Calculated properties

formula, space group, case, functional, remark, result
Ti_W in the outermost atomic layer of W(100), -, -, RPBE on rescaled rev-vdW-DF2 geometries, the same calculation in rev-vdW-DF2 missed its lab check on pure metals, "substitution energy E_sub (Ti on the W site, elemental solid reference states) -1.30 eV; E_seg (vs. equivalent site 4.6 Å deep, negative when this site is preferred) -0.88 eV"
clean Mo(110), -, "reaction Et* + H* → C2H6 (ligand's removal by adsorbed hydrogen; following C2H6 → Et* + H*), surface cell area 1.12 nm²", transition-state theory on rev-vdW-DF2//r2SCAN+rVV10, not checked against measurements, log10 of k in 1/s for the activated step at a temperature of 100 °C -5.2; log10 of k in 1/s for the activated step at a temperature of 200 °C -1.1; log10 of k in 1/s for the activated step at a temperature of 300 °C 1.6; log10 of k in 1/s for the activated step at a temperature of 400 °C 3.5
polar orthorhombic (Pca21) Hf0.5Zr0.5O2 with Mg on 3.12% of the cation sites and compensating vacancies on 1.56% of the O sites, -, "(001) film at +2% biaxial strain, one quasi-random Zr16Hf15MgO63 cell, uniform polarization reversal with oxygen crossing the cation planes, through Pbcm", DFT (r2SCAN), the same calculation in r2SCAN+rVV10 missed its lab check; real films switch at far lower fields, "intrinsic coercive field from max. dE/dP along the path, forward switching 16.3 MV/cm; intrinsic switching field from the maximum slope of the energy path, backward 16.3 MV/cm"
SiF2I(a) → SiF2(a) + I(a) step on the C49-TiSi2(021) slab terminated by Si (bulk cell with a < c < b), -, -, r2SCAN+rVV10//rev-vdW-DF2, the same calculation in rev-vdW-DF2 missed its lab check; a pose with a barely broken bond is lower; the surface itself rearranges; an earlier saddle may be higher, activation energy from the adsorbed reactant 0.06 eV
amorphous SiO2 with 4.1 OH per nm², -, "N atom (in a molecule with no bond to the surface; bonded to H, C and Si) of intact adsorbed SiH2(NHtBu)2, coverage 0.69 per nm²", r2SCAN ΔSCF on r2SCAN+rVV10 geometries, "not checked against measurements; one small patch, and a learned potential made the glass; the surface is metastable, as it has a lower form", "core-level N 1s binding-energy shift (relative to N bonded to H, C and Si in gaseous SiH2(NHtBu)2) -0.14 eV; initial-state part of the N 1s shift (relative to N bonded to H, C and Si in gaseous SiH2(NHtBu)2) 0.56 eV; final-state (screening) part of the N 1s shift (relative to N bonded to H, C and Si in gaseous SiH2(NHtBu)2) -0.70 eV"
hexagonal La2O3, -, "Al atom occupying a La lattice site paired with a vacancy on the O sublattice, lowest-energy configuration for each charge state", DFT (r2SCAN), not checked against measurements, "relaxation volume for q = +1, E_F at the VBM -3.0 Å3; relaxation volume of the defect with charge +1, electron chemical potential at the CBM -2.7 Å3"
N on O's site in a stack of amorphous HfO2 between Ti3AlC(001) electrodes, -, "1.6 Å from the electrode's outer plane at interface 1, at a site bonded to 1 Al + 2 Hf, 7.2×10¹³ per cm²", hybrid DFT (HSE06), one site in one model; run without spin; only its sign was checked against measurements, "change in electron barrier height, ΔΦ_B,n (positive = higher EWF) 0.11 eV"
chlorine atom replacing bismuth in a free-standing BiOCl monolayer, -, -, dielectric-dependent range-separated hybrid r2SCAN, one charge is never the lowest in HSE06 (negative U); such values missed their lab check, charge-state transition level (0/-) referenced to the VBM 2.55 eV; charge-state transition level (0/-) under the CBM 2.38 eV; vacuum-referenced (0/-1) charge transition level -6.26 eV
otherwise chlorine-terminated Si(001) 2x1 surface, -, "reaction GeH3CH3(g) → GeH2CH3* + H* (dissociative adsorption) at the two atoms of one dimer (bare Si and bare Si), surface cell area 2.36 nm²", transition-state theory on r2SCAN+rVV10, this method missed its lab check on barriers, "log10 of the rate in s⁻¹ per unoccupied site for gas-phase reactant at 1 Torr crossing the barrier at 600 °C 4.4; log10 of the rate in s⁻¹ per unoccupied site for gas-phase reactant at 1 Torr crossing the barrier at 800 °C 4.0; log10 of the rate in s⁻¹ per unoccupied site for gas-phase reactant at 1 Torr crossing the barrier at 1000 °C 3.7; base-10 logarithm of the rate constant (s⁻¹) at 400 °C, with the adsorbed state as the initial state 10.7; base-10 logarithm of the rate constant (s⁻¹) at 600 °C, with the adsorbed state as the initial state 11.2; base-10 logarithm of the rate constant (s⁻¹) at 800 °C, with the adsorbed state as the initial state 11.5"
Si dangling bond (back-bonded to two Ge and one O) near the HfO2/SiO2/Si0.75Ge0.25(001) interface with Si0.75Ge0.25 strained to Si, -, "0.4 Å into the Si0.75Ge0.25 from interface 4, the lower (001) face of Si0.75Ge0.25 against SiO2, total charge 0, reaction: Si-H + NH3 → Si-NH2 + H2", RPBE, one path at one site in one model; the products have a lower arrangement; not checked against measurements, energy of the final state with respect to the neutral passivated site alone and a free NH3 molecule 0.56 eV
CH3C(CH)NH2* on Si-terminated CoSi2(111), -, -, rev-vdW-DF2, this method missed its lab check, formation energy w.r.t. CH4(g) + NH3(g) + H2(g) 2.34 eV
polar orthorhombic (Pca21) ZrO2 with Ga on 3.12% of the cation sites and Nb on 3.12% of the cation sites, -, "stress-free, one quasi-random Zr30GaNbO64 cell, single domain, axis 1 the long one and 3 along the polarization as counted from fluorite", DFT (LDA), not checked against measurements, piezoelectric constant e33 -1.88 C/m2; piezoelectric constant e31 -1.56 C/m2; piezoelectric constant e32 -1.89 C/m2; piezoelectric constant e15 -0.23 C/m2; piezoelectric constant e24 0.84 C/m2
tetragonal NbP, I41md, "freestanding 0.66-nm-diameter nanowire oriented along the [110] direction, 10-atom Nb5P5 repeat unit", PBEsol on rescaled r2SCAN geometries, partly reconstructed from the ideal cut, density of states at the Fermi level 0.495 states/(eV atom)
InP, -, "interstitial In, charge +2, spin 1/2, about Td symmetry, nucleus: In with 4 P at 2.54 to 2.64 Å, 5.26 Å from the atom with the most spin, mean of 4 alike", r2SCAN on HSE06 geometries, the isotropic part lacks core polarization; in a test radical the isotropic part was over 25% off the all-electron value, isotropic part of the ¹¹⁵In hyperfine interaction 390 MHz; axial hyperfine parameter b for indium-115 (with A∥ = a + 2b) 28.1 MHz
gas-phase silylation reaction MoCl5 + SiH4 → Mo(SiH3)Cl4 + HCl, -, -, transition-state theory with Eckart tunneling on CCSD(T)//ωB97X-D3(BJ) (ωB97X-V for some structures), "not checked against measurements; its basis overbinds saddles with such heavy atoms, so the barrier is probably too low", log₁₀[k_∞(100 °C)/(cm³ molec⁻¹ s⁻¹)] -24.8; log₁₀[k_∞(200 °C)/(cm³ molec⁻¹ s⁻¹)] -22.4; log₁₀[k_∞(300 °C)/(cm³ molec⁻¹ s⁻¹)] -20.7; log₁₀[k_∞(400 °C)/(cm³ molec⁻¹ s⁻¹)] -19.5
the reaction COH* → CO* + H* on Ir(211), -, -, r2SCAN+rVV10//rev-vdW-DF2, not checked against measurements, "reaction energy E_rxn, non-interacting separate adsorbates -1.26 eV"
I* on Si-terminated HfSi(210) (lattice constants b < c < a), -, -, detailed balance with unit sticking on optB88-vdW//rev-vdW-DF2, the same calculation in rev-vdW-DF2 missed its lab check on binding energies, log10(k_des/s⁻¹) at 200 °C -17.4; log10(k_des/s⁻¹) at 300 °C -11.9; log10(k_des/s⁻¹) at 400 °C -8.1
amorphous indium gallium zinc oxide (In:Ga:Zn = 1:3:6 in atomic ratio) with interstitial oxygen, -, "at a site where it rests at charge 0 as a peroxide ion, with O bonded to Zn at 1.92 Å, Zn at 1.95 Å, Zn at 2.24 Å, and O bonded to Zn at 1.98 Å, Zn at 2.10 Å, Fermi level at the conduction band minimum, against ½O2", hybrid DFT (HSE06), "a learned potential made the glass; not checked against measurements, and a related check on crystals missed; one site in one model", defect formation energy E^f[X^q] for q = 0 1.20 eV
the sublimation Zn2(C10H24N3O)2(Me)2(s) → Zn2(C10H24N3O)2(Me)2(g) (C10H24N3O has SMILES CN(C)CC([O-])(CN(C)C)CN(C)C), -, "molecular crystal, space group P21/c, 2 formula units per primitive cell", rev-vdW-DF2, "this method missed its lab check on differences between like compounds; probably too high, as the crystal has no thermal expansion or disorder", S_gas − S_solid at 298 K and 1 bar 284 J/(mol K)
gaseous GeH2(NHMe2), -, -, PBE0-D3(BJ), -, Ge-H bond length (central atom to ligand) 1.596 Å; Ge-N bond length (central atom to ligand) 2.140 Å; partial charge on the central Ge from IAO population analysis -0.03 e; Bader charge of the central Ge atom 0.74 e
a-InGaZnO4 at a low density of 5.53 g/cm³, -, "O atom (neighbours In at 2.03 Å (which has 6 O), In at 2.04 Å (5 O), In at 2.19 Å (5 O)), sample 4, generated by quenching, no defect introduced, smeared by 1 eV, energy axis anchored to the peak position measured for ZnO", r2SCAN with a full core hole, such values missed their lab check; a learned potential made the glass, "photon energy at which the O K-edge absorption cross section first reaches 0.25 Mb 530.99 eV; E_centroid (O K-edge XAS, 528–548 eV) 538.32 eV; O K-edge XANES peak energy (peak 1 of 4) 532.3 eV; O K-edge absorption peak energy (2nd of 4 peaks) 536.8 eV; E_peak (O K-edge absorption, peak 3 of 4) 539.6 eV; O K-edge XANES peak energy (peak 4 of 4) 545.4 eV"
the gas-phase dissociation Te(iPr)Cl⁻ → Te(iPr) + Cl⁻, -, -, ωB97M-V//ωB97X-D3(BJ), not checked against measurements; a structure keeps a stray imaginary mode, ΔE_diss(0 K) 0.60 eV
the reaction AlH2(CH2CHCH2)* → AlH2* + CH2CHCH2* on Al/Ni-terminated NiAl(110), -, -, harmonic transition-state theory on r2SCAN+rVV10//rev-vdW-DF2, the same calculation in rev-vdW-DF2 missed its lab check on barriers, "200 °C forward rate constant, log10(k/s⁻¹) 7.3; 300 °C forward rate constant, log10(k/s⁻¹) 8.1; 400 °C forward rate constant, log10(k/s⁻¹) 8.7; log10(k_rev/s⁻¹) at 300 °C, per site at unit coverages 10.2; log10 of the reactive sticking probability at 300 °C 0.0"
gaseous Mo(NtBu)2, -, name: bis(tert-butylimido)molybdenum, ωB97M-V//ωB97X-D3(BJ), a ground state's spin is unsure, contribution of molybdenum 4d atomic orbitals to the molecular orbital that loses an electron on vertical ionization 50 %; contribution of nitrogen 2p atomic orbitals to the molecular orbital that loses an electron on vertical ionization 38 %; proportion of the orbital vacated on vertical ionisation lying outside the occupied shells of the free atoms 8 %; RMS radius of the orbital vacated by vertical ionization 1.8 Å